Simulation summary

When CO adsorbed on Co(0001), with a full layer of H in fcc hollows (coverage 1.19 per nm², intact) is calculated with vdW-DF2, the shortest bond from adsorbate C to surface Co is 2.00 Å.

We ran r2SCAN on a Be–Be defect pair (Be_Ga–Be_i) in hexagonal gallium nitride (charge +1, Cs symmetry, local vibrational mode: the highest of 10, shared by the defect's Be and Be) and found that its share of the mode's kinetic energy (on the defect's Be with the shorter distance to its nearest N) is 0.66, its share of the mode's kinetic energy (on an N 1.59 Å from the defect's Be) is 0.18, its share of the mode's kinetic energy (on the defect's Be with the longer distance to its nearest N) is 0.15 and its angle of the motion from the c axis (for the defect's Be with the shorter distance to its nearest N) is 3 degrees.

When Sc3OsC4 (Immm) is calculated with PBEsol (remark: not checked against measurements; the phonons aren't converged; the lattice has imaginary phonons at 295 K in one or more functionals), the product ρλ of resistivity and mean free path (constant mean free path, along a) is 26.6 ×10⁻¹⁶ Ω m², the product ρλ of resistivity and mean free path (constant mean free path, along b) is 8.58 ×10⁻¹⁶ Ω m², the product ρλ of resistivity and mean free path (constant mean free path, along c) is 41.4 ×10⁻¹⁶ Ω m² and the product ρλ of resistivity and mean free path (constant mean free path, averaged over directions) is 16.8 ×10⁻¹⁶ Ω m².

We ran r2SCAN ΔSCF on r2SCAN+rVV10 geometries on a C atom (bonded to H, C and N; 2.9 Å above the adsorbate-free surface's top heavy atom) of intact adsorbed imidazole on hydroxylated m-ZrO2(-111) at a bridging OH coverage of 4.5 nm⁻² (surface coverage 0.75 nm⁻²) (remark: its lab check passed, but had no case like this) and found that its core-level C 1s binding energy (from the vacuum level of the adsorbate-free surface, calibrated to one measured line) is 291.07 eV.

We ran optB88-vdW//rev-vdW-DF2 on the reaction SiH3CH3* → SiH2CH3* + H* on Ni/Si-terminated NiSi(111) precovered with 1.9 acac per nm² (1.54 nm² cell, acac: acetylacetonate) (remark: not checked against measurements) and found that its reaction energy (each species adsorbed separately) is -0.87 eV.

We ran HSE06 on a Ba substitutional on Sb (BaSb) in BiSbTe3 (P2/m) (ordered alloy) (remark: this method missed its lab check) and found that its highest stable charge is 0.00 e and its lowest stable charge is -1 e.

When the recoil ejection of AlCl(OH2) from the surface of reconstructed a-Al2O3 surface with OH, further modified with 3.6 HCl per nm² (T = 0 K, supercell area 1.11 nm², outward normal recoil of the whole AlCl(OH2) species, with its Al atom 1.47 Å deeper than the topmost atom and 3 Al–O bonds to the surface) is calculated with r2SCAN molecular dynamics (remark: not checked against measurements; a learned potential made the glass; it's so stretched that it may come apart), the outward kinetic energy left to the AlCl(OH)2(ClH) once it has escaped (estimated after a recoil of 11.46 eV) is 1.25 eV.

When electron-impact ionization of the gaseous pyridine adduct of NbCl5 yielding the pyridine cation, neutral NbCl5 and 2 electrons (py: pyridine) is calculated with PBE0-D3(BJ)//ωB97X-D3(BJ) (remark: not checked against measurements), the thermochemical threshold energy at 0 K is 10.06 eV.

We ran r2SCAN+rVV10 on the reaction TaCl5 → TaCl4* + Cl* (dissociative adsorption) on clean m-HfO2(-111) (slab area 1.31 nm² per cell) and found that its highest occupied level of the slab (before the step, relative to vacuum) is -6.86 eV, its lowest unoccupied level of the slab (before the step, relative to vacuum) is -2.34 eV and its change in the cell's outward dipole (at the transition state, from the surface before the step) is -0.36 e Å.

When the decomposition of surface-bound MoOCl4 to surface-bound MoCl4 and O on Mo(110) with 10.7 coadsorbed CO per nm² (cell cross-section 1.12 nm^2) is calculated with optB88-vdW//rev-vdW-DF2 (remark: the same calculation in rev-vdW-DF2 missed its lab check on clean surfaces' barriers; the layer rearranges into a higher form than its reference, and a lower one may exist; any barrier to entering the layer is left out; only an estimate, as no saddle converged), the energy of the transition state relative to the gas-phase reactant is -0.24 eV.

We ran rev-vdW-DF2 on BHN(C(CH3)(NCH3))(CH3)(ads) on Ru(10-11) (remark: some starts fell apart, so it may be short-lived) and found that its shortest bond from adsorbate B to surface Ru is 2.16 Å, its shortest bond from adsorbate H to surface Ru is 1.96 Å, its shortest bond from adsorbate N to surface Ru is 2.12 Å, its shortest bond from adsorbate C to surface Ru is 2.11 Å, its B-H bond length within the adsorbate is 1.37 Å and its B-N bond length within the adsorbate is 1.51 Å.

We ran r2SCAN on an In atom (bonded to 5 O; 3.28 Å from the defect) at an O vacancy (charge +2; the missing O was bonded to 2 In and 1 Ga; nearest metals Ga at 1.3 Å, In at 2.4 Å, In at 2.5 Å, Zn at 2.9 Å and In at 3.3 Å) in amorphous In-Ga-Zn oxide (In:Ga:Zn = 10:1:1) (remark: such values missed their lab check, which had only other elements; a learned potential made the glass; includes a lasting rearrangement of the glass) and found that its quadrupole coupling C_Q of ¹¹⁵In is 245 MHz and its field-gradient asymmetry η is 0.48.

We ran LAK on r2SCAN geometries on an In atom (neighbours O at 2.06, 2.13, 2.27 and 2.30 Å; H at 1.82 Å; nearest metal Zn at 3.29 Å; 1.82 Å from the defect) at an O vacancy holding one H (charge -1; as H on metal; the missing O was bonded to 4 In; nearest metals In at 2.0 Å, In at 2.2 Å, In at 2.3 Å, In at 2.4 Å and Zn at 3.3 Å) in amorphous In-Zn oxide (In:Zn = 5:1) (remark: such values missed their lab check, which had only other elements; a learned potential made the glass; it may ionize in a larger cell; metals trap two of the electrons, and in HSE06 such forms are almost never as stable as charge +1) and found that its quadrupole coupling C_Q of ¹¹⁵In is -319 MHz and its field-gradient asymmetry η is 0.27.

When an O atom (bonded to H and C, and to Si of the surface; donating an H bond to N) of intact adsorbed MeOH on a-Si3N4 terminated by F (4.3 nm⁻²) and NH (4.3 nm⁻²) (surface coverage 0.86 nm⁻²) is calculated with PBEsol ΔSCF on r2SCAN+rVV10 geometries (remark: its lab check passed, but had no case like this; one small patch, and a learned potential made the glass; the surface is metastable, as it has a lower form), the core-level O 1s binding energy (from the vacuum level of the adsorbate-free surface, calibrated to one measured line) is 538.92 eV.

When the band of the antisymmetric C-H stretch of CH2 bonded to C and O (mixed with the antisymmetric C-H stretch of CH3 bonded to C; one mode per cell) at the reacting site after the step O-H* + SiMe3(OEt) → O-SiMe2(OEt)* + CH4 on amorphous SiO2 with a surface OH density of 4.1 nm⁻² (supercell cross-section 1.5 nm²) is calculated with PBEsol (remark: not checked against measurements; one small patch, and a learned potential made the glass; the product may have lower forms; rough, from few k-points), the infrared intensity (per cell, summed over both in-plane directions) is 0.5 km/mol.

When a Co substitutional on La (CoLa) in hexagonal lanthanum oxide (P-3m1) is calculated with r2SCAN, the local moment on the Co atom (charge -2, in its PAW sphere) is 1.96 μB and the local moment on the Co atom (charge -3, in its PAW sphere) is 1.40 μB.